Simulation summary

- amorphous ternary oxide containing indium and gallium in a mole ratio of 1 to 1, Ga atom (neighbours O at 1.86, 1.88 and 1.90 Å; nearest metal Ga at 3.11 Å; 1.95 Å from the defect) with the most spin in its sphere at an O vacancy (charge +1; the missing O was bonded to 3 Ga; nearest metals Ga at 1.8 Å, Ga at 2.0 Å, Ga at 2.5 Å, In at 3.4 Å and Ga at 3.9 Å): HSE06 on r2SCAN geometries (remark: not checked against measurements; a learned potential made the glass; it may ionize in a larger cell; this method's Ga and In couplings were 30 to 70% too small in two measured radicals; the isotropic part lacks core polarization; this form is never the stable one in HSE06) isotropic ⁶⁹Ga hyperfine coupling 3159 MHz, principal ⁶⁹Ga hyperfine value (smallest in size) 3091 MHz, principal ⁶⁹Ga hyperfine value (middle in size) 3091 MHz, principal ⁶⁹Ga hyperfine value (largest in size) 3294 MHz
- amorphous In-Ga-Zn oxide (In:Ga:Zn = 3:1:1), Ga atom (neighbours O at 1.85, 1.87 and 1.88 Å; nearest metal In at 3.25 Å; 1.88 Å from the defect) with the most spin in its sphere at an O vacancy (charge +1; the missing O was bonded to 2 In and 1 Ga; nearest metals Ga at 1.9 Å, In at 2.2 Å, In at 2.6 Å, In at 3.5 Å and In at 3.7 Å): LAK on r2SCAN geometries (remark: not checked against measurements; a learned potential made the glass; it may ionize in a larger cell; the isotropic part lacks core polarization; this form is never the stable one in HSE06) isotropic ⁶⁹Ga hyperfine coupling 2482 MHz, principal ⁶⁹Ga hyperfine value (smallest in size) 2425 MHz, principal ⁶⁹Ga hyperfine value (middle in size) 2427 MHz, principal ⁶⁹Ga hyperfine value (largest in size) 2595 MHz
- amorphous phase of In-Ga-Zn-O with 1:2:1 cation stoichiometry, Ga atom (neighbours O at 1.84, 1.87 and 1.91 Å; nearest metal Ga at 3.04 Å; 1.8 Å from the defect) with the most spin in its sphere at an O vacancy (charge +1; the missing O was bonded to 1 In, 2 Ga and 1 Zn; nearest metals Ga at 1.8 Å, In at 1.9 Å, Ga at 2.5 Å, Zn at 2.6 Å and Ga at 3.8 Å): HSE06 on r2SCAN geometries (remark: not checked against measurements; a learned potential made the glass; this method's Ga and In couplings were 30 to 70% too small in two measured radicals; the isotropic part lacks core polarization; this form is never the stable one in HSE06) isotropic ⁶⁹Ga hyperfine coupling 1492 MHz, principal ⁶⁹Ga hyperfine value (smallest in size) 1434 MHz, principal ⁶⁹Ga hyperfine value (middle in size) 1436 MHz, principal ⁶⁹Ga hyperfine value (largest in size) 1605 MHz
- amorphous InGaZnO4 of low density (4.75 g/cm³), Ga atom (neighbours O at 1.80, 1.85, 1.91 and 1.92 Å; nearest metal Zn at 2.81 Å; 4.33 Å from the defect) at an O vacancy (charge +1; the missing O was bonded to 3 In; nearest metals In at 2.0 Å, In at 2.3 Å, In at 2.4 Å, Ga at 3.3 Å and Ga at 3.7 Å): LAK on r2SCAN geometries (remark: not checked against measurements; a learned potential made the glass; the isotropic part lacks core polarization; this form is never the stable one in HSE06) isotropic ⁶⁹Ga hyperfine coupling 83.0 MHz, principal ⁶⁹Ga hyperfine value (smallest in size) 76.0 MHz, principal ⁶⁹Ga hyperfine value (middle in size) 77.0 MHz, principal ⁶⁹Ga hyperfine value (largest in size) 96.0 MHz
- amorphous Ga2O3, Ga atom (neighbours O at 1.86, 1.96, 1.97, 2.03, 2.13 and 2.22 Å; nearest metal Ga at 2.93 Å; 3.04 Å from the defect) at interstitial H (charge 0; as H on metal; nearest metals Ga at 1.8 Å, Ga at 2.3 Å, Ga at 2.7 Å, Ga at 3.0 Å and Ga at 3.0 Å): DFT-r2SCAN (remark: a learned potential made the glass; this method's Ga and In couplings were 30 to 70% too small in two measured radicals; the isotropic part lacks core polarization; this form is never the stable one in HSE06) isotropic ⁶⁹Ga hyperfine coupling -15.5 MHz, principal ⁶⁹Ga hyperfine value (smallest in size) -14.7 MHz, principal ⁶⁹Ga hyperfine value (middle in size) -15.7 MHz, principal ⁶⁹Ga hyperfine value (largest in size) -16.1 MHz
- amorphous ternary oxide containing gallium and zinc in a mole ratio of 1 to 1, Ga atom (neighbours O at 1.83, 1.86, 1.86 and 1.87 Å; nearest metal Zn at 2.90 Å; 2.58 Å from the defect) at interstitial H (charge 0; as H on metal; nearest metals Zn at 1.7 Å, Zn at 2.4 Å, Ga at 2.6 Å, Zn at 2.9 Å and Ga at 3.0 Å): HSE06 on r2SCAN geometries (remark: a learned potential made the glass; this method's Ga and In couplings were 30 to 70% too small in two measured radicals; the isotropic part lacks core polarization; this form is never the stable one in HSE06) isotropic ⁶⁹Ga hyperfine coupling -21.4 MHz, principal ⁶⁹Ga hyperfine value (smallest in size) -20.9 MHz, principal ⁶⁹Ga hyperfine value (middle in size) -21.5 MHz, principal ⁶⁹Ga hyperfine value (largest in size) -21.7 MHz
- amorphous ternary oxide containing gallium and zinc in a mole ratio of 1 to 2, Ga atom (neighbours O at 1.85, 1.85, 1.85 and 1.87 Å; nearest metal Ga at 2.73 Å; 4.3 Å from the defect) at an O vacancy (charge +1; the missing O was bonded to 1 Ga and 3 Zn; nearest metals Ga at 2.0 Å, Zn at 2.2 Å, Zn at 2.3 Å, Zn at 2.7 Å and Zn at 3.3 Å): DFT-r2SCAN (remark: not checked against measurements; a learned potential made the glass; this method's Ga and In couplings were 30 to 70% too small in two measured radicals; the isotropic part lacks core polarization; this form is never the stable one in HSE06) isotropic ⁶⁹Ga hyperfine coupling 53.7 MHz, principal ⁶⁹Ga hyperfine value (smallest in size) 52.5 MHz, principal ⁶⁹Ga hyperfine value (middle in size) 54.0 MHz, principal ⁶⁹Ga hyperfine value (largest in size) 54.7 MHz
- amorphous ternary oxide containing gallium and zinc in a mole ratio of 2 to 1, Ga atom (neighbours O at 1.84, 1.87 and 1.88 Å; nearest metal Zn at 2.80 Å; 2.07 Å from the defect) with the most spin in its sphere at an O vacancy (charge +1; the missing O was bonded to 2 Ga and 1 Zn; nearest metals Zn at 1.9 Å, Ga at 2.1 Å, Ga at 2.3 Å, Ga at 3.5 Å and Zn at 3.8 Å): HSE06 on r2SCAN geometries (remark: not checked against measurements; a learned potential made the glass; this method's Ga and In couplings were 30 to 70% too small in two measured radicals; the isotropic part lacks core polarization; this form is never the stable one in HSE06) isotropic ⁶⁹Ga hyperfine coupling 1554 MHz, principal ⁶⁹Ga hyperfine value (smallest in size) 1483 MHz, principal ⁶⁹Ga hyperfine value (middle in size) 1484 MHz, principal ⁶⁹Ga hyperfine value (largest in size) 1697 MHz